DFT results

According to rev-vdW-DF2//r2SCAN+rVV10, the reaction SiH2(g) → SiH2* (addition to dangling bonds; the Si atom bridges the two sites) at the two atoms of one dimer (bare Ge and bare Ge) on otherwise Cl-covered Si(001)-2×1 (2.36 nm² cell) (remark: not checked against measurements; a structure isn't fully relaxed) has an energy change on going from the separated reactants to the product of -3.06 eV.

At the r2SCAN+rVV10 level, one Ta atom on free-standing monolayer h-BN with a 21.8° tilt boundary of pentagons and heptagons, with N-N bonds (remark: not checked against measurements; a trap on the path costs more to leave; from below, a trap on the path costs more to leave) shows an energy barrier for penetration through the sheet from above, measured from the landing site of 0.95 eV and an activation energy for passing through the sheet from below, starting from the landing site of 1.14 eV.

According to HSE06 on r2SCAN geometries, an O atom (bonded to 2 In and 1 Ga; to 2 In and 2 Ga without the defect; 3.31 Å from the defect) at an O vacancy holding one H (charge -1; as H on metal; the missing O was bonded to 1 In, 1 Ga and 1 Zn; nearest metals Zn at 1.9 Å, In at 2.2 Å, Ga at 2.4 Å, Ga at 3.0 Å and Ga at 3.4 Å) in amorphous multicomponent oxide with In, Ga and Zn cations in a mole ratio of 2:1:1 (remark: such values missed their lab check; a learned potential made the glass; metals trap two of the electrons, and in HSE06 such forms are almost never as stable as charge +1; includes a lasting rearrangement of the glass) has a ¹⁷O QCC (C_Q) of 4.09 MHz.

At the B3LYP-D4/C-PCM level, the second transition state in the aqueous cleavage of the Si-N bond of SiF3-NHSiH3 (a cluster model of silicon nitride) by H3PO4 with H3O⁺ (3 further explicit waters, etchant at 1 mol/L, its parts already together, associative path; at this point: H transfer) shows a Si–N(leaving group) distance of 1.777 Å and an imaginary-mode frequency ν_i (magnitude) of 830 cm^-1.